Simulation summary

G-phase Ta6Fe16Si7; r²SCAN; bulk modulus 193 GPa
La2Cr2C3 (C2/m); r²SCAN; bulk modulus 123 GPa
BaLu2O4 (Pnma); r²SCAN; bulk modulus 135 GPa
Zr2RhAu3 (P4mm); r²SCAN; bulk modulus 169 GPa
Au2Sb3 (R-3m); r²SCAN+rVV10; bulk modulus 76 GPa
C13H21ClO4 (P-1); r²SCAN+rVV10; bulk modulus 12 GPa
Ni6InAl (P4/mmm); r²SCAN; bulk modulus 186 GPa
Sb2AsS2 (C2/m); r²SCAN+rVV10; bulk modulus 34 GPa
MgZn3(CO3)4 (R-3); r²SCAN; bulk modulus 131 GPa
Mg2PtAl3 (P63/mmc); r²SCAN; bulk modulus 102 GPa
La2Pt2Al (C2/c); r²SCAN; bulk modulus 96 GPa
C15 lanthanum dialuminide; r²SCAN; bulk modulus 70 GPa; vs lab value: bulk modulus 69 GPa
thallium vanadium sulfide (I-43m); r²SCAN+rVV10; bulk modulus 30 GPa
Ti3Co2Ir (P-3m1); r²SCAN; bulk modulus 188 GPa
Y12Pd6Al (Im-3); r²SCAN; bulk modulus 63 GPa
BaLaS2F (P4/nmm); r²SCAN+rVV10; bulk modulus 56 GPa
TiV8Mo3 (P3m1); r²SCAN; bulk modulus 209 GPa
ZnTaO3F (P-1); r²SCAN; bulk modulus 74 GPa
Y3Au4Si4 (Immm); r²SCAN; bulk modulus 119 GPa
C6H15BrN2O4 (P21); r²SCAN+rVV10; bulk modulus 15 GPa
K3AlO3 (C2/m); r²SCAN; bulk modulus 46 GPa
A-site-ordered perovskite YCu3Mn4O12; r²SCAN+U; bulk modulus 220 GPa
Sc2Pd3 (Cmcm); r²SCAN; bulk modulus 126 GPa
CaAgScF6 (P42nm); r²SCAN; bulk modulus 67 GPa
Ti8RhCu3 (P4/mmm); r²SCAN; bulk modulus 142 GPa
MoRh7 (Fm-3m); r²SCAN; bulk modulus 287 GPa
Mg2In9Sn (P4/mmm); r²SCAN; bulk modulus 45 GPa
AlP3N3HBr4Cl6 (P-1); r²SCAN+rVV10; bulk modulus 9 GPa
TiTa2Nb6 (C2/m); r²SCAN; bulk modulus 173 GPa
rubidium tetratitanate (C2/m); r²SCAN; bulk modulus 76 GPa
Sc5Ru4In (P4/mmm); r²SCAN; bulk modulus 123 GPa
silver hexafluorogermanate (P21/c); r²SCAN; bulk modulus 10 GPa